{"compound": "Hg3Ge23", "space_group": "Pm-3n", "method": "r²SCAN+rVV10", "magnetization M [μB/atom]": 0.00}
{"compound": "LiFeCrO4", "space_group": "Pnma", "method": "r²SCAN+U", "magnetization M [μB/atom]": 0.00}
{"compound": "Rb15LiAg8Tb8Cl48", "space_group": "Fmm2", "method": "r²SCAN+rVV10", "remark": "4f moments left out", "magnetization M [μB/atom]": 0.00}
{"compound": "Ba15GdMgSc15O40", "space_group": "P1", "method": "DFT (r2SCAN)", "remark": "the magnetic order is undecided", "magnetization M [μB/atom]": 0.10}
{"compound": "BiGaO3", "space_group": "R-3c", "method": "DFT (r2SCAN)", "magnetization M [μB/atom]": 0.00}
{"compound": "Re4TcC3", "space_group": "P-6m2", "method": "DFT (r2SCAN)", "magnetization M [μB/atom]": 0.00}
{"compound": "BaCa7W8O32", "space_group": "P-4", "method": "r²SCANh", "magnetization M [μB/atom]": 0.00}
{"compound": "ordered In0.5Ga0.5As", "space_group": "Pmc2_1", "method": "DFT (r2SCAN)", "magnetization M [μB/atom]": 0.00}